Computed values

HSE06 run on F-decorated regular C-C bond near the interface of SiO₂ on polar 4H-SiC faces, model 4, interface 1 (SiO₂ on the silicon face, (0001), of 4H-SiC), 1.1 Å into the 4H-SiC (remark: one site in one model; the passivant doesn't stay bonded at the defect; the defect moves or rebonds away from this site; not checked against measurements) finished: binding energy (bound if positive) versus interstitial F at a depth of 7.2 Å in 4H-SiC, Fermi energy at the VBM of 4H-SiC = 3.20 eV